First-principles data

Crystal	Symmetry	Method	Remark	Mixing enthalpy with respect to C2/c SrPt4Sb6 and C2/c SrPt4P6 [meV per atom]
Sr2Pt8Sb5P7	No. 1	optB88-vdW	doubtful: it includes the strain energy of another functional's geometry	71.20
Sr2Pt8SbP11	No. 1	TPSS	doubtful: it includes the strain energy of another functional's geometry	37.05